First-principles data

formula & symmetry & functional & result \\
\hline
Y$_2$Ni$_2$Si & C2/c & r2SCAN & main component V$_{zz}$ of the EFG tensor at Si -0.78 ×10²¹ V/m²; EFG asymmetry (Si) 0.39 \\
NaCaLaCl$_6$ & P$\bar{3}$1c & r2SCAN+rVV10 & main component V$_{zz}$ of the EFG tensor at Na 0.169 ×10²¹ V/m²; EFG asymmetry (Na) 0.00; absolute value of the nuclear quadrupole coupling constant of sodium 0.425 MHz; max. NQR freq. (Na) 0.212 MHz; main component V$_{zz}$ of the EFG tensor at Ca 0.64 ×10²¹ V/m²; EFG asymmetry (Ca) 0.00 \\
CuZn(SO$_4$)$_2$ & P2$_1$/c & r2SCAN+U & main component V$_{zz}$ of the EFG tensor at Cu -17.4 ×10²¹ V/m²; EFG asymmetry (Cu) 0.06; absolute value of the nuclear quadrupole coupling constant of copper 92.5 MHz; max. NQR freq. (Cu) 46.3 MHz; main component V$_{zz}$ of the EFG tensor at Zn -3.65 ×10²¹ V/m²; EFG asymmetry (Zn) 0.57 \\
C17H17I2N2P & P-1 & r2SCAN+rVV10 & main component V$_{zz}$ of the EFG tensor at P -13.6 ×10²¹ V/m²; EFG asymmetry (P) 0.42 \\
Zn$_2$Ge$_3$O$_8$ & P4$_3$32 & r2SCAN & main component V$_{zz}$ of the EFG tensor at Zn 3.85 ×10²¹ V/m²; EFG asymmetry (Zn) 0.00; absolute value of the nuclear quadrupole coupling constant of zinc 11.3 MHz; max. NQR freq. (Zn) 3.40 MHz; main component V$_{zz}$ of the EFG tensor at Ge -3.42 ×10²¹ V/m²; EFG asymmetry (Ge) 0.57 \\
Gd3GaO & Pm-3m & r2SCAN & main component V$_{zz}$ of the EFG tensor at Gd -13.3 ×10²¹ V/m²; EFG asymmetry (Gd) 0.16; absolute value of the nuclear quadrupole coupling constant of gadolinium 408 MHz; max. NQR freq. (Gd) 205 MHz; main component V$_{zz}$ of the EFG tensor at Ga 0.73 ×10²¹ V/m²; EFG asymmetry (Ga) 0.00 \\
Cr$_2$MnGaN & Pmm2 & r2SCAN & main component V$_{zz}$ of the EFG tensor at Mn -9.24 ×10²¹ V/m²; EFG asymmetry (Mn) 0.08; absolute value of the nuclear quadrupole coupling constant of manganese 73.7 MHz; max. NQR freq. (Mn) 22.1 MHz; main component V$_{zz}$ of the EFG tensor at Ga 1.26 ×10²¹ V/m²; EFG asymmetry (Ga) 0.91 \\
Y$_3$Pd$_2$CuAl$_3$ & P$\bar{6}$2m & r2SCAN & main component V$_{zz}$ of the EFG tensor at Cu -2.33 ×10²¹ V/m²; EFG asymmetry (Cu) 0.00; absolute value of the nuclear quadrupole coupling constant of copper 12.4 MHz; max. NQR freq. (Cu) 6.19 MHz; main component V$_{zz}$ of the EFG tensor at Al 0.52 ×10²¹ V/m²; EFG asymmetry (Al) 0.20 \\
LaBi$_2$O$_4$Cl & P4/mmm & r2SCAN & main component V$_{zz}$ of the EFG tensor at La -13.2 ×10²¹ V/m²; EFG asymmetry (La) 0.00; absolute value of the nuclear quadrupole coupling constant of lanthanum 65.5 MHz; max. NQR freq. (La) 14.0 MHz; main component V$_{zz}$ of the EFG tensor at Bi -19.9 ×10²¹ V/m²; EFG asymmetry (Bi) 0.00 \\
Ca$_2$YNbO$_6$ & P2$_1$/c & r2SCAN & main component V$_{zz}$ of the EFG tensor at Ca -2.73 ×10²¹ V/m²; EFG asymmetry (Ca) 0.58; absolute value of the nuclear quadrupole coupling constant of calcium 2.69 MHz; max. NQR freq. (Ca) 0.557 MHz; main component V$_{zz}$ of the EFG tensor at Y 3.35 ×10²¹ V/m²; EFG asymmetry (Y) 0.68 \\
infinite-layer CaCuO$_2$ & - & r2SCAN & main component V$_{zz}$ of the EFG tensor at Ca -1.18 ×10²¹ V/m²; EFG asymmetry (Ca) 0.00; absolute value of the nuclear quadrupole coupling constant of calcium 1.16 MHz; max. NQR freq. (Ca) 0.249 MHz; main component V$_{zz}$ of the EFG tensor at Cu -0.42 ×10²¹ V/m²; EFG asymmetry (Cu) 0.00 \\
CsCu$_2$Br$_2$Cl & Cmcm & r2SCAN+rVV10 & main component V$_{zz}$ of the EFG tensor at Cl -3.64 ×10²¹ V/m²; EFG asymmetry (Cl) 0.40; absolute value of the nuclear quadrupole coupling constant of chlorine 7.19 MHz; max. NQR freq. (Cl) 3.69 MHz \\